Al$_{6}$GaP$_{4}$As$_{3}$ (R3m, no. 160), neutral $\mathrm{Al_{As}}$ center (site 1 of 3), 42-atom cell, from the pure elements / r²SCAN / defect formation energy: 4.22 eV
Ti6PtGe2 (P-62m), neutral Pt-on-Ti antisite (6-fold site), 27-atom cell, from the pure elements / optPBE-vdW (remark: doubtful: it includes the strain energy of another functional's geometry) / defect formation energy: -0.40 eV